Calculated properties

compound; symmetry; system; theory; remark; result
hydroxylated (1̄11) face of monoclinic-phase ZrO₂ bearing 4.5 bridging OH groups per square nanometer; -; "surface Zr atom (bonded to 8 O; 1.9 Å below the adsorbate-free surface's top heavy atom) beside intact adsorbed SiMe3(OEt), coverage 0.75 per nm²"; r2SCAN on r2SCAN+rVV10 geometries; a bond of the surface opens; "net Bader charge of the zirconium atom in the ground state 2.67 e; Bader charge on core-ionised Zr, counting the hole's positive charge 2.71 e"
RP-type layered perovskite Ca₅Zr₄O₁₃; -; stress-free; r2SCAN+rVV10; not checked against measurements; energy change on forming from 4 perovskite CaZrO₃ + 1 rock-salt CaO 290.4 meV per formula unit
NH₂-terminated α-cristobalite SiO₂(101) at 4.9 NH₂ nm⁻²; -; etch step (*O)3Si(NH2) + HCl(g) → (*O)3SiCl + NH3(g) (HCl replacing NH2), 1.63 nm² cell; r2SCAN+rVV10; the surface is metastable, as it has a lower form; "vacuum-aligned HOMO level of the starting slab -5.93 eV; LUMO level of the slab before the etch step (E_vac = 0) -0.50 eV; highest occupied energy level of the slab relative to vacuum after the reaction step and removal of any gaseous product -5.96 eV; lowest unoccupied eigenvalue of the reacted slab, referenced to the vacuum level, with no gas-phase products present -0.74 eV"
unbroken Si-O bond near the HfO₂-on-Si(001) interface; -; 0.1 Å into the Si from interface 2, the lower (001) face of Si against HfO2, total charge 0, reaction: Si-O + H2 → Si-H + H-O; r2SCAN+rVV10; "one path at one site in one model; not checked against measurements"; "IS energy referenced to the separated reactants, neutral site and gas-phase H₂ 0.13 eV; E_TS relative to neutral site + H₂(g) 2.41 eV"
beta-Si3N4; P63/m; interstitial C, charge -2, no free-carrier scattering, 1e20 defects/cm³, 300 K, relaxation-time approximation; r2SCAN + T-matrix and Boltzmann transport; "this method missed its lab check on dopants that give free carriers; the defect's scattering is probably a little low; this method makes the pure crystal's conductivity far too high"; "phonon frequency at 50% cumulative lattice thermal conductivity 3.2 THz; Λ_ph at 50% cumulative κ_ph 250 nm"
gaseous BMe(OtBu); -; name: (tert-butoxo)(methyl)boron; binary-encounter-Bethe (BEB) theory on Hartree-Fock orbitals with an ωB97M-V threshold; this method missed its lab check; maximum of the total ionization cross section σ_ion(E) for electron collisions 16.5 Å²
hexagonal lanthanum(III) oxide; -; C_La, net spin 1 μB at charge +2 and 0 μB at charge +1; DD-r2SCAN; "the same atoms are lower as another defect; the host also self-traps holes; from an extrapolated curve; such barriers missed their lab check, and real ones can be far lower"; "classical hole trapping barrier from configuration-coordinate potential energy curves, defect charge +1 before capture 0.00 eV; activation barrier for capture of a hole at charge +1, Marcus model 0.01 eV"
non-crystalline Ga-Zn oxide of metal composition Ga:Zn = 1:5; -; O atom (neighbours Ga at 1.85 Å (which has 4 O), Zn at 1.91 Å (4 O), Zn at 1.93 Å (4 O)), defect-free, quenched sample 2, 1 eV broadening, energy scale calibrated to ZnO's measured peak; LAK with a full core hole on r2SCAN geometries; "such values missed their lab check; a learned potential made the glass"; "X-ray absorption onset E_onset at the O K edge (0.25 Mb criterion) 532.21 eV; center of mass of the O K-edge XAS spectrum between 528 and 548 eV 538.81 eV; O K-edge NEXAFS peak position (1st of 4) 533.9 eV; energy of the 2nd of 4 peaks in the O K-edge XANES 535.5 eV; E_peak (O K-edge absorption, peak 3 of 4) 537.0 eV; O K-edge XAS peak position (4th of 4 peaks) 544.9 eV"
fluorinated monoclinic HfO₂(001) surface with 7.6 bridging F atoms per nm²; -; Cl atom (bonded to Cl, and to Hf of the surface) of intact adsorbed Cl2, coverage 0.95 per nm²; r2SCAN+rVV10; "one of several forms of this termination; the surface is metastable, as it has a lower form"; "Cl–Cl bond length 2.02 angstrom; d(Cl–Hf_surf) 2.74 angstrom; vertical distance above the highest heavy atom of the adsorbate-free surface 1.5 angstrom"
a free-standing (0001) film of 6 cation layers cut from wurtzite (P63mc) ZnO; -; 2×2 cell, with 1 × (O²⁻ added on the positive face and O²⁻ taken off on the negative face) per 36 Å² cell; r2SCAN+rVV10; not checked against measurements; "effective CN in cation plane 1, counted from the surface toward which the polarization points 3.7; effective CN in cation plane 2, counted from the surface toward which the polarization points 4.0; effective CN in cation plane 3, counted from the surface toward which the polarization points 4.0; effective CN in cation plane 4, counted from the surface toward which the polarization points 4.0; effective CN in cation plane 5, counted from the surface toward which the polarization points 4.0; effective CN in cation plane 6, counted from the surface toward which the polarization points 3.2"
C; Fd-3m; Sn on C's site next to interstitial C, charge -1, Cs symmetry; RPBE at r2SCAN's lattice; the defect has a further local mode, which wasn't calculated; average distance between the defect C atom and 2 neighboring C atoms 1.351 angstrom
gas-phase dissociative ionization e⁻ + Cu(OH)(iPr-amd) → Cu(OH)⁺ + iPr-amd + 2 e⁻; -; iPr-amd: N,N'-diisopropylacetamidinato; r2SCAN-D4//ωB97X-D3(BJ); not checked against measurements; E_th (thermochemical, 0 K) 12.21 eV
near-interface C dangling bond with three Si back-bonds at SiO₂ on both polar faces of 4H-SiC, in model 2; -; 0.8 Å into the 4H-SiC from interface 2, the C face, (000-1), of 4H-SiC against SiO2, total charge 0, reaction: C• + H2 → C-H + H; r2SCAN+rVV10; "one path at one site in one model; the start is hardly a minimum; the same calculation in HSE06 missed its lab check"; "forward activation energy 0.01 eV; E_FS − E_IS -0.11 eV"
bare InAs(110); -; reaction NH3 → NH2* + H* (dissociative adsorption), 1.57 nm² cell; transition-state theory on RPBE//r2SCAN+rVV10; r2SCAN+rVV10 missed its lab check on barriers; "log10(rate/s⁻¹) per free site from the gas at 1 Torr, 200 °C -11.1; log10(rate/s⁻¹) per free site from the gas at 1 Torr, 300 °C -8.7; log10(rate/s⁻¹) per free site from the gas at 1 Torr, 400 °C -6.9; log10 k_ads→TS (k in s⁻¹) at 100 °C -11.5; log10 k_ads→TS (k in s⁻¹) at 200 °C -6.3; log10 k_ads→TS (k in s⁻¹) at 300 °C -2.9"
zinc-blende InP; F-43m; Li on In's site, charge -2, Td symmetry, local vibrational mode: the 3rd highest of 3, 3-fold degenerate, in a phonon gap; r²SCAN; its lab check passed, but had no case like this; "harmonic frequency ω 228 cm^-1; harmonic frequency calculated in the 64-atom host supercell with one k-point 231 cm^-1; harmonic mode frequency ω (defect Li as ⁶Li instead of ⁷Li) 230 cm^-1"
the gas-phase dissociative ionization e⁻ + Cu(Me-amd)2 → Cu(Me-amd) + Me-amd⁺ (rearranged) + 2 e⁻; -; Me-amd: N,N'-dimethylacetamidinato; ωB97M-V//ωB97X-D3(BJ); not checked against measurements; E_th (thermochemical, 0 K) 10.97 eV